Computed values

Mo₄CrW₅Co₂ (C2/m, #12) by PBEsol -> volume 14.7 Å³ per atom
Sc6WO12 (R-3) by r2SCAN (remark: doubtful) -> mean electron mass 4.66 electron masses